First-principles data

crystal	symmetry	functional	result
MoAs2Te2	P3m1	r2SCAN	mean atomic volume 27.6 Å³ per atom
Sr3GeO	Pnma	r2SCAN	crystal density 4.53 g/cm^3; energy relative to the most stable decomposition products -17 meV atom⁻¹; crystal binding energy relative to isolated atoms 4.02 eV atom⁻¹